Computed values

* trigonal RaCa$_2$Bi$_2$ in #164: r2SCAN with spin-orbit coupling r2SCAN spin splitting at the valence band maximum 0.000 meV, Rashba parameter at the VBM (r2SCAN) 0.00 eV Å, r²SCAN spin-splitting energy ΔE at the CBM 0.000 meV, α$_R$ (CBM, r2SCAN) 0.00 eV Å, valley splitting at the valence band maximum (r2SCAN) 0.000 meV
* monoclinic thulium hydroxide in #9: optB86b-vdW mass density 5.55 g cm⁻³, formation energy with respect to competing phases 24 meV per atom [expt.: Tm(OH)3 (P63/m): density 6.28 g/cm³]
* monoclinic Sm$_6$O$_8$(O$_2$) in #12: r2SCAN meta-GGA E$_f$ -3.5 eV/atom
* monoclinic CuCo(CN)$_2$ in #9: r2SCAN meta-GGA mass density 3.33 g cm⁻³, crystal binding energy relative to isolated atoms 5.19 eV/atom